DFT results

GGA-PBEsol gives a neutral V_In center in Cs2RbInI4 (P2/m) (32-atom cell) (remark: doubtful: the moment doesn't fit the electron count, so bands are partly filled on this k-mesh) a total magnetic moment per cell of 0.501 μ_B and a largest atomic spin magnetic moment of 0.059 μ_B.
GGA-PBEsol gives a Zr_V center in monoclinic sodium hexafluorovanadate(III) (1 in 4) a total magnetic moment per cell of 7 μ_B and a largest atomic spin magnetic moment of 1.869 μ_B.
DFT-LDA gives a Re_Ta center (3-fold site) in hexagonal perovskite Ba5Ta4O15 (1 in 4) (remark: doubtful: the moment doesn't fit the electron count, so bands are partly filled on this k-mesh) a total magnetic moment per cell of 1.874 μ_B and a largest atomic spin magnetic moment of 1.055 μ_B.
SCAN predicts that a neutral F_i center in Cd2ZnS2Se (P3m1) (24-atom cell) (remark: doubtful: the moment doesn't fit the electron count, so bands are partly filled on this k-mesh) has a total magnetic moment per cell of 0.555 μ_B and a largest atomic spin magnetic moment of 0.076 μ_B.
mBEEF predicts that a neutral Sc vacancy in ScGaAlN3 (Cmc21) (24-atom cell) has a total magnetic moment per cell of 3 μ_B and a largest atomic spin magnetic moment of 0.780 μ_B.
TM gives a Ge_Ga center (site 3 of 5) in Ga5Al2P3Sb4 (Cm) (1 in 15) (remark: doubtful) a total magnetic moment per cell of 0.369 μ_B and a largest atomic spin magnetic moment of 0.041 μ_B.
AM05 gives a Ru_Ti center in ilmenite-type magnesium titanium trioxide (1 in 14) a total magnetic moment per cell of 2 μ_B and a largest atomic spin magnetic moment of 1.376 μ_B.
GGA-PBEsol gives a F_Si center in c-elemental silicon (1 in 32) a total magnetic moment per cell of 1.002 μ_B and a largest atomic spin magnetic moment of 0.188 μ_B.
r²SCAN gives Ta substituting for Hf in Hf2Co3NiSi4 (P-4m2) (1 in 8) (remark: doubtful) a total magnetic moment per cell of 4.916 μ_B.
optB86b-vdW+U gives a La_Sr center in Sr2ZrMnO6 (Fm-3m) (1 in 8) (remark: not the ground state) a total magnetic moment per cell of 13 μ_B and a largest atomic spin magnetic moment of 3.223 μ_B.
HLE16 predicts that Sc substituting for Te (3-fold site) in Ga2Te5 (I4/m) (1 in 20) has a total magnetic moment per cell of 1 μ_B and a largest atomic spin magnetic moment of 0.366 μ_B.
GGA-PBEsol gives a N_O center (1-fold site) in MoPO5 (P4/n) (10% N) a total magnetic moment per cell of 1 μ_B and a largest atomic spin magnetic moment of 0.761 μ_B.